* periclase (MgO), Na-vacancy pair ($\mathrm{Na_{Mg}}$–$\mathrm{V_{Mg}}$), charge -1, spin 1, about C2v symmetry, nucleus: Mg with 6 O at 2.02 to 2.17 Å, 2.17 Å from the atom with the most spin, mean of 2 alike: PBEsol on HSE06 geometries ²⁵Mg NQCC 1.73 MHz, net spin within the atom's Voronoi cell 0.007 electrons